First-principles data

SnMgO3 in R3c, no. 161, under 5 GPa pressure
functional: PBE+D3(BJ)
ΔH relative to R32: -15.95 meV per atom